Simulation summary

We ran r2SCAN on an O atom (bonded to 2 In and 1 Zn at 1.96 to 2.06 Å) in amorphous InGaZnO4 of low density (5.53 g/cm³) (defect-free, quenched sample 6) (remark: such values missed their lab check; a learned potential made the glass) and found that its C_Q(¹⁷O) is 5.38 MHz and its asymmetry parameter of the nuclear quadrupole interaction is 0.46.
We ran HSE06 on r²SCAN geometries on an O atom (bonded to 3 In and 1 Ga; to 2 In and 1 Ga without the defect; 2.76 Å from the defect) at interstitial H (charge -1; as H on metal; nearest metals In at 1.9 Å, In at 2.0 Å, Ga at 3.2 Å, Ga at 3.3 Å and In at 3.3 Å) in amorphous indium gallium zinc oxide with an atomic ratio of In:Ga:Zn = 2:1:1 (remark: such values missed their lab check; a learned potential made the glass; usually not the lowest form at this charge) and found that its C_Q(¹⁷O) is 3.16 MHz.
When an O atom (bonded to 2 In and 2 Zn at 1.95 to 2.24 Å) in amorphous indium gallium zinc oxide with an atomic ratio of In:Ga:Zn = 4:2:3 (melt-quench model no. 2, without defects) is calculated with LAK on r²SCAN geometries (remark: such values missed their lab check; a learned potential made the glass), the C_Q(¹⁷O) is 1.46 MHz.
When an O atom (neighbours Ga at 1.85 Å (which has 4 O), Zn at 2.01 Å (4 O), Zn at 2.04 Å (3 O), Zn at 2.29 Å (4 O); 3.11 Å from the defect) at an O vacancy (charge 0; the missing O was bonded to 1 In and 2 Zn; nearest metals Zn at 1.6 Å, Zn at 1.7 Å, In at 1.9 Å, Zn at 3.0 Å and Zn at 3.0 Å) in amorphous indium gallium zinc oxide with an atomic ratio of In:Ga:Zn = 1:3:6 is calculated with LAK on r²SCAN geometries (remark: such values missed their lab check; a learned potential made the glass), the C_Q(¹⁷O) is 2.68 MHz and the asymmetry parameter of the nuclear quadrupole interaction is 0.85.
We ran r²SCAN with semicore states on an O atom (bonded to 4 In at 2.15 to 2.35 Å) (the higher in coupling of 2 such) in amorphous In2O3 (defect-free, quenched sample 1) (remark: such values missed their lab check; a learned potential made the glass) and found that its C_Q(¹⁷O) is 3.64 MHz.
When an O atom (bonded to 4 Zn; 2.82 Å from the defect) at an O vacancy holding one H (charge +1; as H on metal; the missing O was bonded to 1 In and 3 Zn; nearest metals Zn at 1.9 Å, Zn at 2.0 Å, In at 2.4 Å, Zn at 2.8 Å and Zn at 3.1 Å) in amorphous In-Zn oxide (In:Zn = 1:5) is calculated with HSE06 on r²SCAN geometries (remark: such values missed their lab check; a learned potential made the glass), the C_Q(¹⁷O) is 1.69 MHz.
When an O atom (bonded to 2 Ga and 1 Zn; 3.36 Å from the defect) at an O vacancy (charge 0; the missing O was bonded to 1 Ga and 3 Zn; nearest metals Zn at 1.3 Å, Zn at 1.6 Å, Zn at 1.8 Å, Ga at 2.3 Å and Zn at 3.3 Å) in amorphous Ga-Zn mixed oxide with a molar Ga-to-Zn ratio of 1:5 is calculated with HSE06 on r²SCAN geometries (remark: such values missed their lab check; a learned potential made the glass), the C_Q(¹⁷O) is 4.21 MHz.
When an O atom (bonded to 1 In and 2 Ga at 1.86 to 2.11 Å) (the higher in coupling of 2 such) in amorphous indium gallium zinc oxide with an atomic ratio of In:Ga:Zn = 1:4:1 (melt-quench model no. 1, without defects) is calculated with r2SCAN (remark: such values missed their lab check; a learned potential made the glass), the C_Q(¹⁷O) is 3.87 MHz and the asymmetry parameter of the nuclear quadrupole interaction is 0.34.
We ran HSE06 on r²SCAN geometries on an O atom (bonded to 2 Ga and 2 Zn; 3.93 Å from the defect) at interstitial H (charge -1; as a hydroxyl; nearest metals Zn at 2.5 Å, Ga at 2.6 Å, Zn at 2.6 Å, Zn at 2.6 Å and Zn at 2.6 Å) in amorphous Ga-Zn mixed oxide with a molar Ga-to-Zn ratio of 1:1 (remark: such values missed their lab check; a learned potential made the glass; it may ionize in a larger cell; metals trap two of the electrons, and in HSE06 such forms are almost never as stable as charge +1; includes a lasting rearrangement of the glass) and found that its C_Q(¹⁷O) is 3.28 MHz.
When an O atom (bonded to 2 In and 2 Ga; 2.71 Å from the defect) at an O vacancy (charge 0; the missing O was bonded to 1 In and 2 Ga; nearest metals Ga at 2.0 Å, In at 2.1 Å, Ga at 2.3 Å, In at 2.4 Å and In at 3.2 Å) in amorphous In-Ga mixed oxide with a molar In-to-Ga ratio of 2:1 is calculated with r2SCAN (remark: such values missed their lab check; a learned potential made the glass), the C_Q(¹⁷O) is 3.75 MHz and the asymmetry parameter of the nuclear quadrupole interaction is 0.68.
When an O atom (bonded to 3 Ga; 3.81 Å from the defect) (the lower in coupling of 2 such) at interstitial H (charge +1; as a hydroxyl; nearest metals Ga at 2.3 Å, Ga at 2.4 Å, Ga at 2.5 Å, Ga at 2.7 Å and Ga at 3.1 Å) in amorphous Ga2O3 (a-Ga2O3) is calculated with HSE06 on r²SCAN geometries (remark: such values missed their lab check; a learned potential made the glass), the C_Q(¹⁷O) is -3.82 MHz.
We ran r2SCAN on an O atom (bonded to 1 Ga and 3 Zn at 1.89 to 2.07 Å) in amorphous indium gallium zinc oxide with an atomic ratio of In:Ga:Zn = 1:1:2 (melt-quench model no. 5, without defects) (remark: such values missed their lab check; a learned potential made the glass) and found that its C_Q(¹⁷O) is -2.88 MHz and its asymmetry parameter of the nuclear quadrupole interaction is 0.50.
We ran LAK on r²SCAN geometries on an O atom (of a hydroxyl; neighbours Zn at 2.07 Å (which has 4 O), In at 2.12 Å (5 O); H at 0.974 Å; 0.97 Å from the defect) at interstitial H (charge +1; as a hydroxyl; nearest metals Zn at 2.4 Å, Zn at 2.5 Å, In at 2.6 Å, Ga at 2.6 Å and In at 2.7 Å) in amorphous In-Ga-Zn oxide (In:Ga:Zn = 1:3:2) (remark: such values missed their lab check; a learned potential made the glass) and found that its C_Q(¹⁷O) is -5.94 MHz and its asymmetry parameter of the nuclear quadrupole interaction is 0.26.
We ran r2SCAN on an O atom (bonded to 1 Ga and 2 Zn; 3.50 Å from the defect) at interstitial H (charge -1; as H on metal; nearest metals Ga at 1.6 Å, Zn at 1.8 Å, Ga at 2.9 Å, Ga at 3.2 Å and Zn at 3.2 Å) in amorphous Ga-Zn mixed oxide with a molar Ga-to-Zn ratio of 2:1 (remark: such values missed their lab check; a learned potential made the glass; usually not the lowest form at this charge; includes a lasting rearrangement of the glass) and found that its C_Q(¹⁷O) is 3.61 MHz and its asymmetry parameter of the nuclear quadrupole interaction is 0.87.
When an O atom (bonded to 1 In and 2 Ga; 3.45 Å from the defect) at interstitial H (charge +1; as a hydroxyl; nearest metals Ga at 2.3 Å, Ga at 2.3 Å, Zn at 2.4 Å, Zn at 2.5 Å and In at 2.6 Å) in amorphous indium gallium zinc oxide with an atomic ratio of In:Ga:Zn = 2:2:1 is calculated with LAK on r²SCAN geometries (remark: such values missed their lab check; a learned potential made the glass; includes a lasting rearrangement of the glass), the C_Q(¹⁷O) is 5.37 MHz.
We ran LAK on r²SCAN geometries on an O atom (bonded to 4 In; 2.63 Å from the defect) at an O vacancy (charge +2; the missing O was bonded to 3 In; nearest metals In at 2.2 Å, In at 2.2 Å, In at 2.8 Å, In at 3.3 Å and In at 3.6 Å) in amorphous In-Zn mixed oxide with a molar In-to-Zn ratio of 2:1 (remark: such values missed their lab check; a learned potential made the glass; includes a lasting rearrangement of the glass; the sign means little, as η is near 1) and found that its C_Q(¹⁷O) is -1.47 MHz.
We ran LAK on r²SCAN geometries on an O atom (bonded to 3 Ga at 1.84 to 1.96 Å) in amorphous In-Ga mixed oxide with a molar In-to-Ga ratio of 1:5 (melt-quench model no. 2, without defects) (remark: such values missed their lab check; a learned potential made the glass) and found that its C_Q(¹⁷O) is 5.84 MHz.
We ran LAK on r²SCAN geometries on an O atom (bonded to 2 In and 2 Ga; 2.81 Å from the defect) at an O vacancy holding one H (charge -1; as H on metal; the missing O was bonded to 1 In and 3 Ga; nearest metals In at 2.0 Å, Ga at 2.1 Å, Ga at 2.2 Å, Ga at 2.4 Å and Ga at 3.2 Å) in amorphous In-Ga oxide (In:Ga = 1:2) (remark: such values missed their lab check; a learned potential made the glass; metals trap two of the electrons, and in HSE06 such forms are almost never as stable as charge +1) and found that its C_Q(¹⁷O) is -2.50 MHz.
When an O atom (bonded to 2 Ga and 1 Zn; 3.27 Å from the defect) at an O vacancy holding one H (charge +1; as H on metal; the missing O was bonded to 2 In, 1 Ga and 1 Zn; nearest metals In at 2.1 Å, Zn at 2.2 Å, In at 2.2 Å, Ga at 2.4 Å and In at 3.6 Å) in amorphous indium gallium zinc oxide with an atomic ratio of In:Ga:Zn = 10:1:1 is calculated with LAK on r²SCAN geometries (remark: such values missed their lab check; a learned potential made the glass), the C_Q(¹⁷O) is 4.07 MHz.
We ran r2SCAN on an O atom (bonded to 2 In and 1 Ga; 3.44 Å from the defect) at an O vacancy (charge 0; the missing O was bonded to 2 In and 1 Ga; nearest metals Ga at 1.6 Å, In at 2.2 Å, In at 2.6 Å, Ga at 3.0 Å and In at 3.6 Å) in amorphous In-Ga mixed oxide with a molar In-to-Ga ratio of 3:1 (remark: such values missed their lab check; a learned potential made the glass) and found that its C_Q(¹⁷O) is 5.36 MHz and its asymmetry parameter of the nuclear quadrupole interaction is 0.40.
We ran r2SCAN on an O atom (bonded to 1 In, 1 Ga and 2 Zn; 2.79 Å from the defect) at an O vacancy (charge 0; the missing O was bonded to 3 Ga; nearest metals Ga at 1.6 Å, Ga at 1.8 Å, Ga at 2.4 Å, Zn at 2.7 Å and Ga at 3.5 Å) in amorphous indium gallium zinc oxide with an atomic ratio of In:Ga:Zn = 1:2:1 (remark: such values missed their lab check; a learned potential made the glass) and found that its C_Q(¹⁷O) is -3.59 MHz and its asymmetry parameter of the nuclear quadrupole interaction is 0.45.
When an O atom (neighbours Ga at 1.84 Å (which has 4 O), Zn at 1.92 Å (4 O), Zn at 1.98 Å (4 O); 2.78 Å from the defect) at interstitial H (charge -1; as H on metal; nearest metals Zn at 1.6 Å, Ga at 2.6 Å, Ga at 2.7 Å, Ga at 3.1 Å and Ga at 3.1 Å) in amorphous indium gallium zinc oxide with an atomic ratio of In:Ga:Zn = 2:3:1 is calculated with r2SCAN (remark: such values missed their lab check; a learned potential made the glass; usually not the lowest form at this charge), the C_Q(¹⁷O) is 5.10 MHz and the asymmetry parameter of the nuclear quadrupole interaction is 0.14.
When an O atom (bonded to 1 In, 1 Ga and 2 Zn; 2.79 Å from the defect) at an O vacancy holding one H (charge +1; as H on metal; the missing O was bonded to 1 In, 1 Ga and 1 Zn; nearest metals Ga at 1.8 Å, Zn at 1.9 Å, In at 2.2 Å, In at 3.5 Å and Ga at 3.5 Å) in amorphous indium gallium zinc oxide with an atomic ratio of In:Ga:Zn = 2:1:2 is calculated with r2SCAN (remark: such values missed their lab check; a learned potential made the glass), the C_Q(¹⁷O) is 3.34 MHz and the asymmetry parameter of the nuclear quadrupole interaction is 0.29.
We ran HSE06 on r²SCAN geometries on an O atom (bonded to 1 Ga and 3 Zn; 3.18 Å from the defect) at an O vacancy holding one H (charge -1; as H on metal; the missing O was bonded to 1 In and 3 Zn; nearest metals Ga at 1.5 Å, In at 1.8 Å, Zn at 2.5 Å, Zn at 2.6 Å and Zn at 3.3 Å) in amorphous indium gallium zinc oxide with an atomic ratio of In:Ga:Zn = 1:1:4 (remark: such values missed their lab check; a learned potential made the glass; metals trap two of the electrons, and in HSE06 such forms are almost never as stable as charge +1) and found that its C_Q(¹⁷O) is -2.68 MHz.